Calculated properties

At the r2SCAN level, HfZrTi<sub>2</sub>Se<sub>8</sub> (C222, No. 21) shows a volume of 25 Å³/atom.

According to r2SCAN, KAgCl<sub>2</sub> (P-3m1, No. 164) has a volume of 26 Å³/atom.

According to PBEsol, Ta<sub>2</sub>Zr<sub>3</sub>MoC<sub>6</sub> (P3m1, No. 156) has a volume of 12 Å³/atom.

At the PBEsol level, Ba2TiZrO6 (P4/mmm) shows a volume of 14 Å³/atom.